First-principles data

When free-standing hexagonal BN monolayer with one N atom replaced by Pb is calculated with r²SCAN+rVV10+SOC (remark: the conduction band edge is a weakly bound state; such values missed their lab check), the (2+/+) thermodynamic transition level below the conduction band edge is 6.94 eV, the (+/0) thermodynamic transition level below the conduction band edge is 4.05 eV and the (0/−) thermodynamic transition level below the conduction band edge is 1.67 eV.